| compound | system | theory | remark | result |
|---|---|---|---|---|
| α-cristobalite SiO2(101) with 4.9 single silanols per nm² | C atom (in a molecule with no bond to the surface; bonded to 3 H and C) of intact adsorbed BuSH, coverage 0.61 per nm² | r2SCAN ΔSCF on r2SCAN+rVV10 geometries | its lab check passed, but had no case like this | C 1s XPS binding energy referred to the vacuum level of the surface before adsorption and calibrated to a single measured peak 289.94 eV |
| bare a-InGaZnO4 | C atom (in C2H6Ga; bonded to 3 H and Ga; C-Ga 1.97 Å) of reacted GaMe3 (split into C2H6Ga (on O) and CH3 (on Ga)), 0.86 nm⁻² coverage | HSE06 ΔSCF on r2SCAN+rVV10 geometries | its lab check passed, but had no case like this; one small patch, and a learned potential made the glass; other products may be lower | C 1s XPS binding energy referred to the vacuum level of the surface before adsorption and calibrated to a single measured peak 290.01 eV |
| amorphous HfO2 with 6.7 OH groups/nm² | C atom (bonded to 3 H and Al; 0.2 Å below the adsorbate-free surface's top heavy atom) of intact adsorbed AlMe2(OiPr), 0.84 nm⁻² coverage | PBEsol ΔSCF on r2SCAN+rVV10 geometries | its lab check passed, but had no case like this; one small patch, and a learned potential made the glass | C 1s XPS binding energy referred to the vacuum level of the surface before adsorption and calibrated to a single measured peak 287.82 eV |
| W(110) (clean surface) | C atom (bonded to H and 2 N, and to 2 W of the surface) of intact adsorbed 1,2,4-triazole, 0.88 nm⁻² coverage | RPBE ΔSCF on r2SCAN+rVV10 geometries | its lab check passed, but had no case like this | C 1s XPS peak position on a Fermi-referenced binding-energy scale calibrated with one measured line 285.97 eV |